{"formula": "Na2PaPb3Se6", "sg": "C2/m", "xc": "r²SCAN+rVV10", "other spins edge below the valence band top [eV]": 1.02, "other spins edge above the conduction band bottom [eV]": 0.20}
{"formula": "Ag2Au3Ba8", "sg": "Cmmm", "xc": "DFT-r2SCAN", "wavelength (dip in reflectance) [nm]": 460, "reflectance (dip in reflectance) [%]": 17}